First-principles data

Compound; Symmetry; Case; Method; Remark; Result
Hf2Ti2SnS10; C2/m; at 4 GPa; rev-vdW-DF2; -; cell volume per atom 19.3 Å^3/atom
RbY2TlSe4; P-6m2; -1% biaxial strain in the (11-20) plane; DFT (PBEsol); doubtful; effective mass of electrons 0.64 m_e
Sc2Si4O11; P-1; -; r²SCAN+D3(BJ); -; "a 5.288 angstrom; cell parameter along the b axis 5.293 angstrom; c lattice constant 9.828 angstrom; density 2.588 g/cm3; mean nearest-neighbour distance 1.664 angstrom; shortest Sc–X distance (X in the first shell) 1.816 angstrom"
ordered Zr0.5Ti0.5GeO4; I-4; -1.2% biaxial strain in the (001) plane; DFT (PBEsol); -; cell volume per atom 9.8 Å^3/atom